Simulation summary

We ran LDA on GaCr3N in P-4m2 and found that its absorption length at 30.4 nm (TDDFT) is 29.8 nm, its absorption length at 58.4 nm (TDDFT) is 13.3 nm, its TDDFT reflectance at 30.4 nm is 0.22 % and its TDDFT reflectance at 58.4 nm is 8.6 %.
When Mo2N in P63/mmc is calculated with PBEsol, the electrical resistivity at 300 K is 27.3 μΩ·cm.
We ran r2SCAN on InOBr in Pmmn and found that its ΔHf is -1.49 eV/atom.
We ran r2SCAN+rVV10 on TaBiS2 in P63/mmc and found that its volumetric mass density is 8.79 g/cm^3, its E_compound − E_competing phases is 22 meV per atom, its cohesive energy is 5.18 eV/atom and its electronic density of states at the Fermi level N(EF) is 0.20 per eV per atom.